DFT results

a-Al2O3–largely disordered CrTl interface, interfacial oxygen 7 nm⁻² by DFT (r2SCAN) (remark: a learned potential made the glass) -> vacuum work function of the separated metal slab 3.947 eV
a-Al2O3–largely disordered Be3Ti interface, interfacial oxygen 7 nm⁻² by DFT (r2SCAN) (remark: a learned potential made the glass) -> vacuum work function of the separated metal slab 3.950 eV
a-Al2O3–largely disordered Y3Nb interface, interfacial oxygen 2 nm⁻² by DFT (r2SCAN) (remark: a learned potential made the glass) -> vacuum work function of the separated metal slab 3.030 eV, unrelaxed W_sep 3.903 J m⁻²
a-Al2O3–largely disordered CaPt interface by DFT (r2SCAN) (remark: a learned potential made the glass) -> vacuum work function of the separated metal slab 2.772 eV, unrelaxed W_sep 3.295 J m⁻²
a-ZrO2–crystalline Hf3MoC4 interface, interfacial oxygen 7 nm⁻² by DFT (r2SCAN) (remark: a learned potential made the glass) -> vacuum work function of the separated metal slab 5.277 eV
a-Al2O3–crystalline Pt3Al interface by DFT (r2SCAN) (remark: a learned potential made the glass) -> vacuum work function of the separated metal slab 5.057 eV, unrelaxed W_sep 1.764 J m⁻²
a-ZrO2–largely disordered SrTi interface, interfacial oxygen 2 nm⁻² by DFT (r2SCAN) (remark: a learned potential made the glass) -> vacuum work function of the separated metal slab 2.810 eV, unrelaxed W_sep 3.826 J m⁻²
a-Al2O3–crystalline niobium interface by DFT (r2SCAN) (remark: a learned potential made the glass) -> vacuum work function of the separated metal slab 4.455 eV, unrelaxed W_sep 3.006 J m⁻²